Simulation summary

LaRhAg in Pmma; DFT-r2SCAN; occupation n_5d per La atom 2.1; La 5d-band center vs. EF (occupied states) -2.25 eV; occupation n_4f per La atom 0.2; La 4f-band center vs. EF (occupied states) -1.76 eV; occupation n_4d per Rh atom 8.4; Rh 4d-band center vs. EF (occupied states) -2.11 eV
In2Cu9Hf in #166; DFT-r2SCAN; occupation n_5d per Hf atom 3.1; Hf 5d-band center vs. EF (occupied states) -2.56 eV; occupation n_3d per Cu atom 9.7; Cu 3d-band center vs. EF (occupied states) -3.19 eV; occupation n_5s per In atom 1.2; In 5s-band center vs. EF (occupied states) -6.04 eV
Pt2IrNb3 in #123; DFT-r2SCAN; occupation n_4d per Nb atom 4.2; Nb 4d-band center vs. EF (occupied states) -2.58 eV; occupation n_5d per Ir atom 7.8; Ir 5d-band center vs. EF (occupied states) -3.31 eV; occupation n_5d per Pt atom 8.8; Pt 5d-band center vs. EF (occupied states) -4.08 eV
PaCeBa2Sb4 in #10; r²SCAN+rVV10; occupation n_5p per Ba atom 6.0; centroid of the occupied Ba 5p PDOS (E_VBM = 0) -13.58 eV; occupation n_5d per Ce atom 1.9; occupation n_4f per Ce atom 1.2; centroid of the occupied Ce 4f PDOS (E_VBM = 0) -0.09 eV; occupation n_6d per Pa atom 2.9
Pd2RhMg8 in #71; DFT-r2SCAN; occupation n_4d per Rh atom 9.0; Rh 4d-band center vs. EF (occupied states) -1.99 eV; occupation n_4d per Pd atom 9.7; Pd 4d-band center vs. EF (occupied states) -3.27 eV
C17H17BrO3 in P-1; r²SCAN+rVV10; occupation n_2p per C atom 2.8; centroid of the occupied C 2p PDOS (E_VBM = 0) -4.58 eV; occupation n_1s per H atom 0.7; centroid of the occupied H 1s PDOS (E_VBM = 0) -5.15 eV; occupation n_2p per O atom 4.5; centroid of the occupied O 2p PDOS (E_VBM = 0) -3.67 eV
CoGe2 in Fm-3m; DFT-r2SCAN; occupation n_3d per Co atom 8.1; Co 3d-band center vs. EF (occupied states) -1.67 eV; occupation n_4s per Ge atom 1.4; Ge 4s-band center vs. EF (occupied states) -8.90 eV; occupation n_4p per Ge atom 2.7; Ge 4p-band center vs. EF (occupied states) -4.15 eV
Ca2Zn4InAl3 in P-4m2; DFT-r2SCAN; occupation n_3p per Al atom 3.2; Al 3p-band center vs. EF (occupied states) -2.51 eV
Y6GeSe5 in #12; DFT-r2SCAN; occupation n_4d per Y atom 2.1; occupation n_4s per Ge atom 1.3; Ge 4s-band center vs. EF (occupied states) -8.93 eV; occupation n_4p per Ge atom 3.2; Ge 4p-band center vs. EF (occupied states) -2.38 eV; occupation n_4p per Se atom 4.6
AcK2CsCl6 in #14; r²SCAN+rVV10; occupation n_5p per Cs atom 6.0; centroid of the occupied Cs 5p PDOS (E_VBM = 0) -5.63 eV; occupation n_3p per K atom 6.0; centroid of the occupied K 3p PDOS (E_VBM = 0) -11.00 eV; occupation n_6d per Ac atom 1.6; occupation n_5f per Ac atom 0.5
TiCoBi2O6 in #14; r²SCAN+U; occupation n_3d per Ti atom 1.9; centroid of the occupied Ti 3d PDOS (E_VBM = 0) -3.77 eV; occupation n_2p per O atom 5.0; centroid of the occupied O 2p PDOS (E_VBM = 0) -3.10 eV
CdSb2 in #98; r²SCAN+rVV10; occupation n_4d per Cd atom 10; centroid of the occupied Cd 4d PDOS (E_VBM = 0) -8.67 eV; occupation n_5s per Sb atom 1.8; centroid of the occupied Sb 5s PDOS (E_VBM = 0) -8.83 eV; occupation n_5p per Sb atom 3.7; centroid of the occupied Sb 5p PDOS (E_VBM = 0) -2.29 eV